Calculated properties

- alpha-quartz GeO2 (P3_121, No. 152), vacancy–hydrogen defect pair (V_O–H_i), charge -1, C2 symmetry, local vibrational mode: the highest of 4, mainly a stretch of O-H: PBEsol at r²SCAN's lattice (remark: the structure may be metastable in r2SCAN) ν_harm 3518 1/cm
- SiH2I2 on Si-terminated C54 TiSi2(111) with a preadsorbed iodine density of 5.9 × 10¹⁴ atoms/cm², 1.36 nm² cell: r²SCAN+rVV10//rev-vdW-DF2 (remark: the same calculation in rev-vdW-DF2 missed its lab check on clean surfaces; a pose with a barely broken bond is lower; an adsorbed state may be short-lived; it may split as it lands; the layer has a lower arrangement that the search missed; it binds differently on the clean surface) weakening of adsorption relative to the clean surface (positive if weaker) 0.00 eV
- am-Ga2O3, O atom (bonded to 3 Ga; 2.98 Å from the defect) at an O vacancy (charge +2; the missing O was bonded to 3 Ga; nearest metals Ga at 1.6 Å, Ga at 2.5 Å, Ga at 2.7 Å, Ga at 3.2 Å and Ga at 3.3 Å): LAK on r²SCAN geometries (remark: such values missed their lab check; a learned potential made the glass) ¹⁷O QCC (C_Q) 4.55 MHz
- polar o-phase (Pca21) Hf0.5Zr0.5O2(001) with RuAl(110) top and bottom contacts shorted together, 8 cation planes thick, ordered alloy, CsCl-type RuAl strained to fit the film, abrupt single-domain model, polarization counted from cubic fluorite, with 1/2 O added for each outermost cation at its top interface: RPBE on r²SCAN+rVV10 geometries (remark: not checked against measurements; such voltages were far off in lab checks, mostly with the wrong sign) (φ_n^top − φ_n^bottom)/e at zero displacement field 0.01 V
- NbP (I41md), free-standing 1.09 nm thick (112) film, 10 atomic layers, unlike faces with the top one Nb-terminated, with 3.4 Cl atoms/nm² adsorbed in an ordered layer on the top face, 300 K, current along [11-1]: RPBE on rescaled r²SCAN geometries (remark: not checked against measurements; functionals differ widely on its moments) ballistic conductance normalised to width 2.34 G₀/nm, ballistic conductance per unit area 0.165 ×10¹⁵ S/m², ballistic conductance per unit area normalised by its bulk value 4.47, relative conductivity σ/σ_bulk (constant-τ approximation, same τ for both) 2.47, percentage of ballistic conductance carried by majority-spin electrons 58 %, G_bal/G_bal,clean along the same crystal direction 1.02
- Ga-Zn-O in the amorphous phase (Ga:Zn at. ratio 1:5), Zn atom (bonded to 4 O at 1.91 to 2.10 Å), defect-free, quenched sample 6: r²SCAN with semicore states (remark: such values missed their lab check; a learned potential made the glass) zinc-67 quadrupolar coupling C_Q 20.0 MHz
- surface step AlH(CH3)2(ads) → AlH(CH3)(ads) + CH3(ads) on Al/Sc-terminated Al3Sc(111) with a preadsorbed Cl coverage of 8.6 nm⁻², 1.16 nm² cell: r²SCAN+rVV10//rev-vdW-DF2 (remark: the same calculation in rev-vdW-DF2 missed its lab check on clean surfaces' barriers; any barrier to entering the layer is left out) E_TS − E(gas-phase reactant) -0.28 eV
- TiB2(10-10) slab (P6/mmm, No. 191), AlB2-type structure, 15.7 Å slab, relaxed in the 1×1 cell, cut between atomic planes 0.87 Å apart, with B outermost on one side and Ti on the other, on the side cut with B outermost, for the outermost B atom: r²SCAN (remark: r2SCAN probably overstates the clean faces' magnetism) z − z_bulk (z along the outward surface normal) -0.26 Å, in-plane shift Δr_∥ from the bulk lattice site 0.00 Å, QTAIM atomic charge -0.96 e, minimum B-B distance 1.608 Å
- fluorinated monoclinic HfO2(-111), with 18.3 F per nm², C atom (bonded to 2 H, C and Zn; C-C 1.53 Å, C-Zn 1.92 Å) of intact adsorbed ZnEt2, coverage 0.76 per nm²: HSE06 ΔSCF on r²SCAN+rVV10 geometries (remark: not checked against measurements; the surface is metastable, as it has a lower form; a bond of the surface opens) C 1s BE shift from C bonded to 2 H, C and Zn in gaseous ZnEt2 -0.42 eV
- AlN(0001) with 3/4 ML F, relative to top-layer Al, etch step *AlF + HCl(g) → *AlF-Cl + H (on 1 N), where Cl is shared with Al (HCl splitting its H-Cl bond), at a site with one Al that starts bonded to F at 1.67, N at 1.91, N at 1.93 and N at 1.93 Å, 1.00 nm² cell: r²SCAN+rVV10 (remark: one edge is a state of the slab's back; the polar slab has an unscreened field) slab valence band maximum (VBM) including surface states, relative to vacuum, before reaction -8.38 eV, E_LUMO − E_vac of the slab before reaction -4.92 eV
- amorphous multicomponent oxide with In, Ga and Zn cations in a mole ratio of 1:1:2, Ga atom (bonded to 4 O; 2.43 Å from the defect) at an O vacancy (charge +2; the missing O was bonded to 1 Ga and 3 Zn; nearest metals Zn at 1.7 Å, Zn at 2.4 Å, Ga at 2.4 Å, Zn at 3.0 Å and Ga at 3.3 Å): r²SCAN (remark: not checked against measurements; a learned potential made the glass; includes a lasting rearrangement of the glass; without the cell's charged background, about 0.2 eV higher per unit of positive charge; with the core hole its sign may differ) initial-state ΔBE(Ga 1s) vs. the Ga mean in the defect-free film 0.14 eV, initial-state Ga 1s core-level binding energy shift relative to the same atom in the defect-free structure 0.33 eV
- Mg at the coincidence-site interface formed by Ru(0001) and WC-structure TaN(0001) with Ta termination, one solute atom per 1.01 nm², matched at 16:13 surface cells, rotated by 13.9°, TaN strained by 2.2% and 2.2%: PBEsol (remark: the same calculation in r2SCAN missed its lab check; an idealized interface, with no sites tried inside the TaN; the conductor would break within itself first) Rice-Wang strengthening energy per solute atom (positive = strengthening, negative = embrittling), solute remaining on the TaN surface -1.35 eV
- single Ge adatom on 1L-MoSe2: transition-state theory on rev-vdW-DF2 with r²SCAN+rVV10's prefactor (remark: the same calculation in r2SCAN+rVV10 missed its lab check on barriers; the program warned about an electronic state; assumes that the spin changes freely along the path; functionals disagree on its spin; only a scale, as the barrier is under 3 kT) single-path hopping rate in the most favourable direction at 400 °C 3e+10 s⁻¹
- I/Ge(100)-(2×1) with I-Ge-Ge-I dimers, etch step (*Ge)2(*GeI)GeI + H2O(g) → (*Ge)2(*GeI)Ge(OH) + HI(g) (H2O replacing I), 1.28 nm² cell: rev-vdW-DF2//r²SCAN+rVV10 (remark: r2SCAN+rVV10 missed its lab check on barriers) E_a (from the adsorbed state) 1.01 eV, saddle-point energy relative to the separated-reactant asymptote 0.75 eV, E(TS) − E(adsorbed products) 0.33 eV, overall activation energy (maximum energy rise from any state to any later state, desorption included) 1.03 eV
- clean Al(111), surface Al atom (bonded to 2 Al, and to 2 C and 2 Co of the adsorbate; 1.8 Å above the adsorbate-free surface's top heavy atom) beside reacted dicobalt hexacarbonyl tert-butylacetylene (rearranged), coverage 0.91 per nm²: PBEsol ΔSCF on r²SCAN+rVV10 geometries (remark: its lab check passed, but had no case like this; other products may be lower) E_B(Al 2p3/2) (E_F = 0, calibrated to one experimental line) 73.01 eV, ΔBE(Al 2p3/2) vs. the substrate peak 0.37 eV
- a regular Si-O bond near the interface of HfO2 on Si(001), 0.1 Å into the Si from interface 2, the lower (001) face of Si against HfO2, total charge 0, reaction: Si-O + H2 → Si-H + H-O: r²SCAN (remark: one path at one site in one model; the products have a lower arrangement; only H's modes are counted; not checked against measurements) ZPE correction to the forward barrier (H) 0.040 eV, ZPE correction to the forward barrier (D) 0.028 eV, zero-point vibrational energy correction to the reverse activation barrier, ordinary hydrogen (¹H) -0.100 eV, ZPE(transition state) − ZPE(final state) for deuterium -0.070 eV, zero-point energy correction to the reaction energy, with hydrogen 0.139 eV, ZPE correction to ΔE_rxn with D in place of H 0.099 eV